DFT results

a freestanding Hf0.5Zr0.5O2 membrane with (001) faces and 6 cation layers, derived from the polar oIII polymorph (Pca2_1) (polar axis c, Hf and Zr in alternate planes, 1×2 cell, with 2 × (OH⁻ added on the positive face and H⁺ added on the negative face), doped with 2 La for Hf and 1 O vacancy per 53 Å² cell, dopants in the outermost cation layer at the polarization's negative face) was studied in one-shot HSE06 on r2SCAN+rVV10 orbitals and geometries (remark: not checked against measurements), where its solution energy (taking up hexagonal La2O3 and giving off monoclinic HfO2) equals -0.803 eV per La.
an unsupported 6-cation-layer HfO2 (101) slab cleaved from the tetragonal P42/nmc phase (orientation given for a 3.6 × 3.6 × 5.2 Å bulk cell, uncapped, lanthanum doping in the outermost cation plane, 2 La in place of Hf with 1 oxygen vacancy per 45 Å² cell) was studied in one-shot HSE06 on r2SCAN+rVV10 orbitals and geometries (remark: not checked against measurements; the doped film is only metastable), where its solution energy (taking up hexagonal La2O3 and giving off monoclinic HfO2) equals -1.199 eV per La.
Within r2SCAN+rVV10, a freestanding ZrO2 membrane with (100) faces and 6 cation layers, derived from the polar oIII polymorph (Pca2_1) (polar axis c, 1×2 cell, bare, doped with 1 La for Zr and 1 interstitial H per 51 Å² cell, dopants in the middle layers) (remark: not checked against measurements) is found to have a solution energy (taking up hexagonal La2O3 and H2O and giving off monoclinic ZrO2) of 0.547 eV per La and a magnitude of the change on doping in the vacuum-level step of 0.14 eV.